Calculated properties

With LDA, we obtain for YNi3Ga2 (Cmmm) (remark: doubtful: it includes the strain energy of another functional's geometry) a formation energy of -0.58 eV/atom.